Computed values

crystal; case; functional; remark; result
substrate-free HfO2 film 5 cation layers thick, cut parallel to the (110) plane of the monoclinic P21/c crystal; bare; r2SCAN+rVV10; this method missed its lab check; "cation layer 1–2 spacing change vs. bulk (layer 1 on the higher-E_vac side) -11.4 %; cation layer 2–3 spacing change vs. bulk (layer 1 on the higher-E_vac side) 5.6 %; cation layer 3–4 spacing change vs. bulk (layer 1 on the higher-E_vac side) 4.1 %; cation layer 4–5 spacing change vs. bulk (layer 1 on the higher-E_vac side) -13.9 %"
free-standing (101) slab of polar orthorhombic (Pca21) ZrO2 with 8 cation layers; polar axis c, with 1 × (OH⁻ added on the positive face and H⁺ added on the negative face) per 37 Å² cell; r2SCAN+rVV10; not checked against measurements; "cation interlayer relaxation Δd_1,2 vs. bulk (counted from the P+ surface) -9.3 %; cation interlayer relaxation Δd_2,3 vs. bulk (counted from the P+ surface) 1.0 %; cation interlayer relaxation Δd_3,4 vs. bulk (counted from the P+ surface) 0.1 %; cation interlayer relaxation Δd_4,5 vs. bulk (counted from the P+ surface) 0.4 %; cation interlayer relaxation Δd_5,6 vs. bulk (counted from the P+ surface) -1.8 %; cation interlayer relaxation Δd_6,7 vs. bulk (counted from the P+ surface) 5.1 %"
a free-standing (0001) film of 6 cation layers cut from α (corundum, R-3c) Ga2O3; indexed on a 5.0 × 5.0 × 13.4 Å cell, with 1 H2O taken up on each face per 22 Å² cell; r2SCAN+rVV10; not checked against measurements; "interlayer relaxation between cation layers 1 and 2 relative to the bulk (numbered from the surface, averaged over both faces) -7.2 %; interlayer relaxation between cation layers 2 and 3 relative to the bulk (numbered from the surface, averaged over both faces) 2.2 %; interlayer relaxation between cation layers 3 and 4 relative to the bulk (numbered from the surface, averaged over both faces) -0.4 %"
a free-standing (111) film of 5 cation layers cut from monoclinic (P21/c) Hf0.5Zr0.5O2; Hf and Zr in alternate planes, with 4 × (O added as a peroxide) on each face per 49 Å² cell; r2SCAN+rVV10; not checked against measurements; "cation layer 1–2 spacing change vs. bulk (layer 1 on the higher-E_vac side) 0.9 %; cation layer 2–3 spacing change vs. bulk (layer 1 on the higher-E_vac side) 0.5 %; cation layer 3–4 spacing change vs. bulk (layer 1 on the higher-E_vac side) 0.5 %; cation layer 4–5 spacing change vs. bulk (layer 1 on the higher-E_vac side) 0.4 %"
substrate-free film of 6 cation layers cut parallel to (10-10) from a wurtzite-type AlN crystal (P63mc); at -2% biaxial strain, bare; r2SCAN+rVV10; this method missed its lab check; "interlayer relaxation between cation layers 1 and 2 relative to the bulk (numbered from the surface, averaged over both faces) -2.3 %; interlayer relaxation between cation layers 2 and 3 relative to the bulk (numbered from the surface, averaged over both faces) -0.4 %; interlayer relaxation between cation layers 3 and 4 relative to the bulk (numbered from the surface, averaged over both faces) -0.1 %"
isolated slab of 6 cation layers cleaved from bulk rutile TiO2 (P42/mnm) along the (110) plane; bare; r2SCAN+rVV10; this method missed its lab check; "interlayer relaxation between cation layers 1 and 2 relative to the bulk (numbered from the surface, averaged over both faces) 0.3 %; interlayer relaxation between cation layers 2 and 3 relative to the bulk (numbered from the surface, averaged over both faces) 2.5 %; interlayer relaxation between cation layers 3 and 4 relative to the bulk (numbered from the surface, averaged over both faces) -0.3 %"